MnGaAl [P42/mmc] / r2SCAN meta-GGA / density of states within about 0.2 eV of the Fermi level: 0.399 states/eV per atom / spin polarisation near the Fermi level: -11.89 % / largest spin moment on one atom: 2.390 μB